DFT results

DD-PBE0 on HSE06 geometries run on GaN, F–F defect pair (F_N–F_N), charge +1, spin 1/2, about C1 symmetry, nucleus: Ga with 4 N at 1.94 to 1.95 Å, 3.2 Å from the atom with the most spin (remark: this charge is never the stable one; the isotropic part lacks core polarization) finished: Fermi contact term for ⁶⁹Ga = 64.4 MHz, ⁶⁹Ga anisotropic hyperfine parameter b (A∥ = a + 2b) = 4.50 MHz
DD-PBE0 on HSE06 geometries run on MgO, vacancy–Sc defect pair (V_Mg–Sc_Mg), charge +1, spin 1, about C2v symmetry, nucleus: O with 6 Mg at 2.07 to 2.13 Å, 2.95 Å from the atom with the most spin, mean of 2 alike (remark: HSE06, which gave the structure, may spread the hole too far) finished: ¹⁷O isotropic hyperfine coupling constant = -1.11 MHz, ¹⁷O anisotropic HFCC A_aniso (A∥ = A_iso + 2A_aniso) = -2.07 MHz, ¹⁷O nuclear quadrupole coupling e²Qq/h = -0.65 MHz, Voronoi spin population of the atom = 0.021 electrons